Calculated properties

Task: estimate the transition-state theory on r²SCAN+rVV10 result for a single Ru adatom on Cu(111) under 1.5% of biaxial tension (remark: not checked against measurements; only a scale, as the barrier is under 3 kT).
Answer: rate per path of hopping in the easiest direction (25 °C) 6.6e+11 s⁻¹, rate per path of hopping in the easiest direction (100 °C) 8e+11 s⁻¹, rate per path of hopping in the easiest direction (250 °C) 1e+12 s⁻¹ and rate per path of hopping in the easiest direction (400 °C) 1.2e+12 s⁻¹

Q: What does transition-state theory on RPBE give for a single Ni adatom on Co(0001) (remark: the same calculation in r2SCAN+rVV10 missed its lab check on barriers; only a scale, as the barrier is under 3 kT)?
A: The rate per path of hopping in the easiest direction (400 °C) is 2.3e+11 s⁻¹.

Task: estimate the transition-state theory on RPBE result for a Rh adatom on Ni(111) (remark: the same calculation in r2SCAN+rVV10 missed its lab check on barriers; only a scale, as the barrier is under 3 kT).
Answer: rate per path of hopping in the easiest direction (25 °C) 3.1e+11 s⁻¹, rate per path of hopping in the easiest direction (100 °C) 4.5e+11 s⁻¹, rate per path of hopping in the easiest direction (250 °C) 6.8e+11 s⁻¹ and rate per path of hopping in the easiest direction (400 °C) 8.5e+11 s⁻¹

Q: What does transition-state theory on PBEsol with r²SCAN+rVV10's prefactor give for an isolated W adatom on W(110) with in-surface In at a concentration of 1/4 ML (remark: not checked against measurements; the adatom is metastable, as it's lower once it enters or rearranges the surface; the added element's arrangement is assumed)?
A: The rate per path of hopping in the easiest direction (25 °C) is 6.5e-33 s⁻¹, the rate per path of hopping in the easiest direction (100 °C) is 7.1e-24 s⁻¹, the rate per path of hopping in the easiest direction (250 °C) is 1.4e-13 s⁻¹ and the rate per path of hopping in the easiest direction (400 °C) is 7.3e-08 s⁻¹.